Calculated properties

When Ta3WMn2 (P4/mmm) is calculated with MACE-MPA-0 (machine-learned potential), the heat of formation is -0.20 eV/atom.
We ran hybrid DFT (HSE06) on AuAl (I4/mcm) (remark: doubtful: it includes the strain energy of another functional's geometry) and found that its heat of formation is -0.34 eV/atom. Experiment gives AuAl (phase not stated) a formation enthalpy of -0.401 eV/atom (298 K).
When RhSb3S8 (R-3m) is calculated with PET-OMAD-S (machine-learned potential) (remark: doubtful: it includes the strain energy of another functional's geometry), the heat of formation is -0.28 eV/atom.
When Mg5LaAg4 (P4/mmm) is calculated with DFT (LDA) (remark: doubtful: it includes the strain energy of another functional's geometry), the heat of formation is -0.23 eV/atom.
When Pd2NiSn4 (R-3m) is calculated with rMS-RPBEl (remark: doubtful: it includes the strain energy of another functional's geometry), the heat of formation is -0.41 eV/atom.
We ran DFT (r2SCAN) on AgCu2MnSe4 (I-42m) (remark: doubtful: it includes the strain energy of another functional's geometry) and found that its heat of formation is -0.29 eV/atom.
When Y2Sc6Sb7As (Imm2) is calculated with DFT (PBEsol), the heat of formation is -1.06 eV/atom.
When Pb7Ga2 (P-31m) is calculated with PET-MAD-S 1.6 (machine-learned potential), the heat of formation is 0.10 eV/atom.
When CrAlSe3 (Cmc21) is calculated with rev-vdW-DF2, the heat of formation is -0.67 eV/atom.
When Ca4MgTe3S2 (Imm2) is calculated with optB88-vdW, the heat of formation is -1.88 eV/atom.
When Cs3VO2S2 (Imm2) is calculated with DFT (PBEsol), the heat of formation is -1.71 eV/atom.
When Ru3Cu2Al5 (P2/m) is calculated with DFT (r2SCAN), the heat of formation is -0.64 eV/atom.
When SnSi2GeSe8 (C2) is calculated with DFT (r2SCAN), the heat of formation is -0.44 eV/atom.
When Rb2KAt3 (P-3m1) is calculated with r2SCAN+SOC (remark: doubtful: it includes the strain energy of another functional's geometry), the heat of formation is -1.42 eV/atom.
When Sr5N2Se2 (C2/m) is calculated with PET-MAD-S 1.6 (machine-learned potential), the heat of formation is -1.40 eV/atom.
When HfRu6Zn (P-6m2) is calculated with WC (remark: doubtful: it includes the strain energy of another functional's geometry), the heat of formation is 0.04 eV/atom.
When RuNbO4 (P-42_1m) is calculated with DFT (PBEsol), the heat of formation is -1.99 eV/atom.
When AgCu15Al4 (P4/mmm) is calculated with MS-B86bl (remark: doubtful: it includes the strain energy of another functional's geometry), the heat of formation is -0.16 eV/atom.
When La4Se3S5 (P1) is calculated with DFT (PBEsol), the heat of formation is -1.88 eV/atom.
When MoCrC (P3m1) is calculated with hybrid DFT (HSE06) (remark: doubtful: it includes the strain energy of another functional's geometry), the heat of formation is 0.33 eV/atom.
We ran hybrid DFT (HSE06) on Pd3Ni7 (C2/m) (remark: doubtful: it includes the strain energy of another functional's geometry) and found that its heat of formation is -0.15 eV/atom.
When SnAt2 (P6_3mc) is calculated with DFT (PBEsol) (remark: doubtful: it includes the strain energy of another functional's geometry), the heat of formation is -0.56 eV/atom.
We ran r2SCAN+SOC on RuGeSi (P4/nmm) and found that its heat of formation is -0.27 eV/atom.
When Sr2IrIn2 (C2/m) is calculated with DFT (PBEsol), the heat of formation is -0.37 eV/atom.